Calculated properties

| Crystal | Case | Method | E$_{act}$ vs. separately adsorbed reactants [eV] |
|---|---|---|---|
| surface reaction CH$_2$CHCH* + O* ⟶ CHCHCH* + OH* on the Mo(110) slab | - | RPBE//rev-vdW-DF2 | 1.38 |
| the reaction Ru(tmm)(CO)3* + O* → Ru(tmm)(CO)2* + CO2* on Ru(0001) precovered with 5.0 O per nm² | 1.59 nm² cell, tmm: trimethylenemethane | RPBE//rev-vdW-DF2 | 1.33 |
| the reaction Ir(Cp)* + O* → Ir(cyclo[CCHCHCHCH])* + OH* on Ir(211) | - | RPBE//rev-vdW-DF2 | 1.24 |
| surface reaction C$_2$H$_2$* + O* ⟶ CHC* + OH* on the Rh(111) slab | - | RPBE//rev-vdW-DF2 | 1.84 |